First-principles data

A neutral In vacancy (14-fold site) in Rh2In5 [C2/m] (28-atom cell) was studied in r2SCAN+D3(BJ)-ATM, where its density of states within about 0.4 eV of the Fermi level equals 0.321 states/eV per atom.

Within DD-r2SCANH, a neutral C-on-N antisite in AgNCO [P2_1/m, monoclinic] (32-atom cell) is found to have a theoretical gap between filled and empty levels of 2.428 eV, a net spin moment of the cell of 1 μB and a largest spin moment on one atom of 0.207 μB.